Q: What does LAK with a full core hole on r2SCAN geometries give for an O atom (neighbours Ga at 1.84 Å (which has 4 O), Ga at 1.88 Å (4 O), In at 2.25 Å (4 O)) in amorphous InGaZnO4 of low density (4.75 g/cm³) (defect-free, quenched sample 3, 1 eV broadening, energy scale calibrated to ZnO's measured peak) (remark: such values missed their lab check; a learned potential made the glass)?
A: The O K-edge onset energy (σ = 0.25 Mb) is 532.22 eV, the intensity-weighted mean energy of the O K-edge absorption (528–548 eV) is 538.52 eV, the O K-edge XANES peak energy (peak 1 of 2) is 535.0 eV and the O K-edge absorption peak energy (2nd of 2 peaks) is 538.1 eV.